Crystal	Space group	System	Theory	Enthalpy of dissolution per Y atom [eV]	E_sol(Y) at the solubility limit [eV]	Volume change per Y solute atom [Å3]
Nb2C	P-3m1	dilute Y solute	r²SCAN	1.39	1.39	7.3